DFT results

According to r2SCAN meta-GGA, S substituting for Se (next to 1 Mo and 2 Ti) in TiMo3Se3Te5 (P1) (1 in 6) has a density of states within about 0.4 eV of the Fermi energy of 0.422 states/eV per atom.

According to DFT (PBEsol), Tl_Ga in rhombohedral LaPdGaAl (R3m) (site fraction 1/8) has a density of states within about 0.4 eV of the Fermi energy of 0.686 states/eV per atom.

At the DFT (PBEsol) level, rhombohedral Sc2MoAl3 (R-3m) shows a density of states within about 0.4 eV of the Fermi energy of 0.746 states/eV per atom.

According to DFT (PBEsol), Hf_Ti in tetragonal TiRh3In2 (P4/mmm) (site fraction 1/4) has a density of states within about 0.4 eV of the Fermi energy of 0.586 states/eV per atom.

At the optB88-vdW level, tetragonal Ca4PtBiO (I4mm) shows a density of states within about 0.4 eV of the Fermi energy of 0.330 states/eV per atom.

According to vdW-DF-cx, Ge_Si^0 (site 2 of 2) in monoclinic SnGe3Si (Cm) (supercell of 30 atoms) has a density of states within about 0.4 eV of the Fermi energy of 0.055 states/eV per atom.

At the HSE03 level, N_O in cubic BaW4O12 (Im-3m) (site fraction 1/24) shows a density of states within about 0.4 eV of the Fermi energy of 0.128 states/eV per atom.

At the HSE06 hybrid DFT level, V_Zn^0 in orthorhombic La3ZnO (Imma) (supercell of 30 atoms) shows a density of states within about 0.4 eV of the Fermi energy of 0.565 states/eV per atom.

According to r2SCAN meta-GGA, orthorhombic Sc3Hf4Zr4 (Immm) has a density of states within about 0.4 eV of the Fermi energy of 1.295 states/eV per atom.

According to optB88-vdW, Rh_Co in hexagonal Zr3Co2PtAl3 (P-62m) (site fraction 1/6) has a density of states within about 0.4 eV of the Fermi energy of 0.592 states/eV per atom.

According to DFT (PBEsol), tetragonal HoCoIn5 (P4/mmm) has a density of states within about 0.4 eV of the Fermi energy of 0.958 states/eV per atom, a spin polarization around the Fermi energy of -59.06 % and a maximum atom-resolved spin moment of 3.542 Bohr magnetons.

According to optB88-vdW, trigonal Y3Pd2Zn (P-3m1) has a density of states within about 0.4 eV of the Fermi energy of 0.685 states/eV per atom.

At the HSE12 level, Zn_Ag in tetragonal HfZrAg (P4/nmm) (site fraction 1/8) shows a density of states within about 0.4 eV of the Fermi energy of 0.671 states/eV per atom.

At the DFT-LDA level, a neutral Co vacancy in ZrCoSi3 (Cmmm) (50-atom cell) shows a density of states within about 0.4 eV of the Fermi energy of 0.314 states/eV per atom.

According to DFT (PBEsol), Ti_Al in D0c Pt3Al (site fraction 1/8) has a density of states within about 0.4 eV of the Fermi energy of 0.542 states/eV per atom.

At the r²SCAN+SOC level, tetragonal CsAgCl3 (I4/mmm) (remark: doubtful) shows a density of states within about 0.4 eV of the Fermi energy of 0.228 states/eV per atom.